Simulation summary

formula	space group	functional	ΔE_f [eV/atom]
tetragonal UMn2Ge2	I4/mmm	r2SCAN	-0.4
tetragonal ordered Ba0.5Ca0.5Zn	P4/mmm	r2SCAN	-0.2
orthorhombic Ba2CuAg	Amm2	r2SCAN	-0.1
monoclinic C7H8O4	P2_1/c	r2SCAN+rVV10	-0.3
monoclinic VWP4	Cm	r2SCAN	-0.5
rhombohedral RbNaAl2Cl8	R-3	r2SCAN+rVV10	-2.0
La5Gd3O12	P1	r2SCAN	-3.7
trigonal CsKNpCl6	P-31c	r2SCAN+U	-2.2
Fe5Co3	Im-3m	r2SCAN	-0.2
Cs2In2Br5	Ima2	r2SCAN+rVV10	-1.4
cubic BaMn4Sb12	Im-3	r2SCAN+rVV10	-0.2
tetragonal Mg2FeRh5Si2	P4/mbm	r2SCAN	-0.6
cubic RhPtZn2	Fm-3m	r2SCAN	-0.6
orthorhombic SrLaIn4	Imm2	r2SCAN	-0.6
orthorhombic RbAgNpTe3	Cmcm	r2SCAN+rVV10	-1.0
C28H28CuN2O8	P-1	r2SCAN+rVV10	-0.3
orthorhombic TmRuB2	Pnma	r2SCAN	-0.7
monoclinic Cs4NaHf3H2F19	P2_1/m	r2SCAN	-3.5
orthorhombic Ti5RhIr6	Immm	r2SCAN	-0.9
cubic YP2O7	Pa-3	r2SCAN	-2.6
monoclinic Zn4B2O7	C2	r2SCAN	-1.9
orthorhombic ordered HfGa1.5Al0.5	Cmmm	r2SCAN	-0.5
cubic Ti3PS3	I4_132	r2SCAN	-1.5
TiW4Cr	C2/m	r2SCAN	0.0
Sr3Rh2Ga4	C2/m	r2SCAN	-0.6
tetragonal BaAu4Bi4	P4_2/nmc	r2SCAN+rVV10	-0.3
ScZr2Zn	P4mm	r2SCAN	-0.2
trigonal SrNi2F6	P-31m	r2SCAN+U	-2.9
orthorhombic RbPaSnS4	Imma	r2SCAN+rVV10	-1.3
cubic Li3TlTiSe4	P-43m	r2SCAN+rVV10	-1.2
U2PtCu3Si4	P-4m2	r2SCAN	-0.6
tetragonal YAc(AsO4)2	I-4	r2SCAN	-2.6